First-principles data

ZnBe4S5 [I-4], temperature: 900, bands: hse06, carriers: holes, doping: 19 by AMSET (r²SCAN's bands fitted to HSE06's, with spin-orbit coupling) => Fröhlich scattering fraction for holes in the impurity-free crystal at 900 K 88 %, hole POP scattering rate at 900 K (undoped crystal) 232.6 per ps, electrical conductivity σ computed with AMSET for 10¹⁹ cm⁻³ hole doping at 900 K 13 S/cm, Seebeck coefficient calculated with AMSET at 900 K and a hole concentration of 10¹⁹ cm⁻³ 540 μV K⁻¹